Computed values

1. gallium monoarsenide, F interstitial: DD-RSH-CAM distance between F and its nearest neighbor Ga in the +1 charge state 1.88 Å
2. β-Ga2O3 (C2/m), F on O's site, on the 4i site with 3 Ga neighbours at a mean 1.91 Å: DFT-HSE06 distance between F and its nearest neighbor Ga in the +1 charge state 1.94 Å, off-center displacement of F (charge state +1) 0.11 Å